DFT results

YInSe₃ (R3m, No. 160) / r2SCAN+rVV10 / static dielectric constant: 12
Sr3Sc4O9 (R3) / r2SCAN0 / static dielectric constant: 26
Ba3Sn2O7 (I4/mmm) / r2SCANh / static dielectric constant: 16
CaNi(CO₃)₂ (R3̄, No. 148) / r2SCAN+U, with HSE06's ε∞ / static dielectric constant: 8
Sr3Al3TaSi2O14 (P321) / r2SCANh / static dielectric constant: 11
Rb₂As₃ (Fmmm, No. 69) / HSE06 hybrid DFT / static dielectric constant: 8
Cu₂CdGeSe₂S₂ (Pmn2₁, No. 31) / r2SCAN meta-GGA / static dielectric constant: 12
Ba₂Sc₂O₅ (Ima2, No. 46) / PBE0 / static dielectric constant: 18